DFT results

compound & symmetry & case & functional & remark & calculated E_g (direct) [eV] & experiment \\
\hline
AsGaAl2N4 & Pm & - & WC & - & 1.192 & - \\
perovskite CaTiO3 & Pnma & +0.5% uniaxial strain parallel to [001] & r2SCAN & - & 2.867 & unstrained CaTiO3 (orthorhombic perovskite, Pnma): smallest direct gap = 3.5 eV (Gamma-Gamma, approximate) \\
orthorhombic Hf1 O6 Sr2 Zr1 & Amm2 & space group Cm before optimization & vdW-DF-C09 & - & 3.829 & - \\
rhombohedral Ga1 P1 & R-3m & - & GW (G₀W₀@PBE) & - & 1.767 & Ga1 P1 (F-43m): smallest direct gap = 2.77 eV (298 K, spectroscopic ellipsometry) \\
Ga4TeSe2S & P3m1 & -2.4% biaxial strain in the (0001) plane & HSE06@PBE & - & 1.238 & - \\
tetragonal Al2 B1 N3 & I-4m2 & - & PBE & - & 3.250 & - \\
orthorhombic Ba1 Hf1 O6 Sr1 Ti1 & Pmmm & +2% biaxial strain parallel to (100) & PBE+rVV10L & - & 2.427 & - \\
trigonal ordered Hg0.5Mg0.5S & P3m1 & - & HSE03 & - & 1.491 & - \\
perovskite-type RbNbO3 & Amm2 & - & PBEsol & - & 2.947 & - \\
monoclinic Cd1 In2 Se2 Te2 & C2 & -3% uniaxial strain parallel to [100] & HSE06 & - & 1.100 & - \\
orthorhombic ordered Ge0.5Si0.5O2 & Cmmm & +3% biaxial strain parallel to (001), zero out-of-plane strain & PBE & - & 2.487 & - \\
tetragonal BaTiO3 & P4mm & - & GW (G₀W₀@PBE) & - & 3.897 & smallest direct gap = 3.13 eV (tetragonal, single crystal, 298 K, from k^2 extrapolation, optical absorption edge) \\
PbMgSSe & P-6m2 & - & rev-vdW-DF2 & - & 1.682 & - \\
β-Li3AsO4 & - & +0.5% biaxial strain parallel to (001) & HSE06@PBE & - & 6.159 & - \\
trigonal Bi3 Ge1 S7 Sb1 & P3m1 & - & HSE03 & - & 0.894 & - \\
α-LiAlO2 & R-3m & +2.4% biaxial strain parallel to (0001) & GW (G₀W₀@PBE) & - & 8.611 & - \\
Bi2 Se1 Te2 & - & sheet & PBE0@PBE & - & 2.257 & - \\
rhombohedral La3 O6 Y1 & R-3 & -2% biaxial strain parallel to (0001) & HSE06@PBE & - & 5.637 & - \\
Mo1 S6 Ti1 W1 & - & sheet, +1% in-plane uniaxial strain perpendicular to the shortest lattice vector, other dimensions fixed & GFN1-xTB (tight binding) & doubtful: the gap is so narrow that the bands may be crossed or inverted & 0.066 & - \\
monoclinic In1 Lu1 O7 Si2 & C2 & - & r2SCAN & - & 4.227 & - \\
ordered Mg0.5Cd0.5Cl2 & - & sheet & PBE+D3 & - & 4.370 & - \\
orthorhombic ordered Mg0.75Hg0.25O & Cmmm & - & HSE06@PBE & - & 2.470 & - \\
orthorhombic K2 Mg1 O2 & Immm & - & HSE06@PBE & - & 2.625 & - \\
Mo1 S3 Se3 W2 & - & sheet & PBE0@PBE & - & 2.886 & - \\